{"formula": "Si(NH2)-NH + HF2⁻ reaction (aq, Si–N cleavage, corner site of the Si4(NH)6 cage model of silicon nitride, other corners bearing H)", "case": "associative attack at 1 molar etchant, with 3 more water molecules included explicitly", "xc": "B3LYP-D4/C-PCM", "remark": "this method missed its lab check; ωB97M-V's Si-N barriers are far below those from measured etch rates", "Gibbs energy change at 25 °C on going from the structure at the foot of the ωB97M-V barrier to the one at its top [kJ/mol]": 33.8}